First-principles data

DFT (LDA) predicts that CNbSiZr (P-6m2) has a density of states within about 0.2 eV of the Fermi energy of 0.498 states/eV per atom.
DFT (LDA) predicts that orthorhombic BCr (+2.25% shear, axes [001] and [010]) has a density of states within about 0.2 eV of the Fermi energy of 0.645 states/eV per atom, an avg. Fermi velocity vF of 3.500 10⁵ m/s, an elastic strain energy of 3.094 meV/atom and a shear stress σs of 5.543 GPa.
mBEEF predicts that TiNiAl2 (P4/mmm) has a density of states within about 0.2 eV of the Fermi energy of 0.562 states/eV per atom and an avg. Fermi velocity vF of 4.213 10⁵ m/s.
DFT-HSE06 predicts that InPdZr₆ (Pm-3) has a density of states within about 0.2 eV of the Fermi energy of 0.903 states/eV per atom, a G_Hill of 43.23 GPa, a Young's modulus (Voigt–Reuss–Hill average) of 114.1 GPa, an elastic constant C11 of 193.6 GPa, an elastic constant C12 of 61.87 GPa and an elastic constant C44 of 32.41 GPa.